Calculated properties

Calculations on a neutral vacant O site in Li4Al3Ge3O12I sodalite (oxygen chemical potential at its upper limit) with DFT (r2SCAN) yield an E_f (unrelaxed) of 5.46 eV and a total moment difference (final − initial) of 0.0 μ_B. With DFT (r2SCAN), we obtain for a neutral vacant O site in GeTa2O6 (#9) (Wyckoff position 4a at (0.06, 0.08, 0.3), O-rich limit) an E_f (unrelaxed) of 5.72 eV and a total moment difference (final − initial) of 0.0 μ_B. With DFT (r2SCAN), we obtain for a neutral vacant Ga site in Heusler ScCu2Ga (gallium chemical potential at its upper limit) (remark: ends as Cu on Ga's site beside a vacancy of Cu) an E_f (unrelaxed) of 3.26 eV and a total moment difference (final − initial) of 0.0 μ_B. Calculations on a neutral Si vacancy in FeSi2 (Cmce) (site 16g at 0.13 0.23 0.45, Si-rich) with DFT (r2SCAN) yield an E_f (unrelaxed) of 3.31 eV and a total moment difference (final − initial) of 0.0 μ_B. With DFT (r2SCAN), we obtain for a neutral vacant Ni site in ullmannite nickel antimony sulfide (nickel chemical potential at its upper limit) an E_f (unrelaxed) of 1.36 eV and a total moment difference (final − initial) of 0.0 μ_B. Calculations on a neutral Sr vacancy in Sr2Nb5O9 (P4/mmm) (Sr-rich) with DFT (r2SCAN) yield an E_f (unrelaxed) of 4.03 eV and a total moment difference (final − initial) of 0.0 μ_B. With DFT (r2SCAN), we obtain for a neutral vacant Zr site in zirconium dodecaboride (ZrB12) (#225) (zirconium chemical potential at its upper limit) an E_f (unrelaxed) of 5.12 eV and a total moment difference (final − initial) of 0.0 μ_B. Calculations on a neutral vacant Ge site in Ca6Au5Ge (#65) (germanium chemical potential at its upper limit) with DFT (r2SCAN) yield an E_f (unrelaxed) of 1.11 eV. With DFT (r2SCAN), we obtain for a neutral In vacancy in Ag3In2(PO4)3 (C2/c) (In-rich) an E_f (unrelaxed) of 8.49 eV. Calculations on a neutral vacant S site in RhSbS (#198) (sulfur chemical potential at its upper limit) with DFT (r2SCAN) yield an E_f (unrelaxed) of 3.58 eV and a total moment difference (final − initial) of 0.0 μ_B. Calculations on a neutral vacant Ga site in Mg6GaO8 (#225) (gallium chemical potential at its upper limit) with DFT (r2SCAN) yield an E_f (unrelaxed) of 8.06 eV and a total moment difference (final − initial) of 3 μ_B. With DFT (r2SCAN), we obtain for a neutral Ni vacancy in Ni21Ge2B6 (Fm-3m) (site 4a at 0 0 0, Ni-rich) an E_f (unrelaxed) of 0.82 eV and a total moment difference (final − initial) of -1.1 μ_B. Calculations on a neutral vacant S site in α′-gallium(III) sulfide (#9) (Wyckoff position 4a at (0.2, 0.09, 0.63), S-rich limit) with DFT (r2SCAN) yield an E_f (unrelaxed) of 2.69 eV and a total moment difference (final − initial) of 0.0 μ_B. With DFT (r2SCAN), we obtain for a neutral Er vacancy in ErCoSi2 (Cmcm) (Er-rich) an E_f (unrelaxed) of 4.81 eV and a change in the non-4f part of the net moment of 0.0 μ_B. Calculations on a neutral vacant Ba site in Ba2Sr13 (#2) (barium chemical potential at its upper limit) with DFT (r2SCAN) yield an E_f (unrelaxed) of 1.13 eV. With r2SCAN+rVV10, we obtain for a neutral vacant Br site in Na2PaBr6 (#136) (Wyckoff 4f, x = 0.29, y = 0.29, z = 0, bromine-rich growth conditions) an E_f (unrelaxed) of 3.61 eV and a total moment difference (final − initial) of 1 μ_B. With DFT (r2SCAN), we obtain for a neutral Zn vacancy in ZnAs2 (P21/c) (site 4e at 0.08 0.25 0.39, Zn-rich) an E_f (unrelaxed) of 2.45 eV and a total moment difference (final − initial) of 0.0 μ_B. With DFT (r2SCAN), we obtain for a neutral vacant Co site in SrCo2Al9 (#191) (cobalt chemical potential at its upper limit) an E_f (unrelaxed) of 2.51 eV and a total moment difference (final − initial) of 0.0 μ_B. Calculations on a neutral vacant Ca site in Ca2Cu9Zn3 (#21) (calcium chemical potential at its upper limit) with DFT (r2SCAN) yield an E_f (unrelaxed) of 2.60 eV and a total moment difference (final − initial) of 0.0 μ_B. Calculations on a neutral Ta vacancy in Li4TaNb3O12 (R3) (Ta-rich) with DFT (r2SCAN) yield an E_f (unrelaxed) of 20.38 eV and a total moment difference (final − initial) of 1 μ_B. With DFT (r2SCAN), we obtain for a neutral vacant Se site in AgZn2AlSe4 (#121) (selenium chemical potential at its upper limit) an E_f (unrelaxed) of 4.44 eV and a total moment difference (final − initial) of 0.0 μ_B. Calculations on a neutral vacant Al site in Ba3Al2Ge2 (#71) (aluminum chemical potential at its upper limit) with DFT (r2SCAN) yield an E_f (unrelaxed) of 1.83 eV. With DFT (r2SCAN), we obtain for a neutral vacant In site in PrNiIn4 (#63) (Wyckoff position 4a at (0, 0, 0), In-rich limit) an E_f (unrelaxed) of 1.07 eV and a change in the non-4f part of the net moment of 0.0 μ_B. Calculations on a neutral vacant S site in AgVP2S6 (#13) (at (0.28, 0.1, 0.99), Wyckoff 4g, in the S-rich regime) with r2SCAN+rVV10 yield an E_f (unrelaxed) of 1.16 eV and a total moment difference (final − initial) of 0.0 μ_B.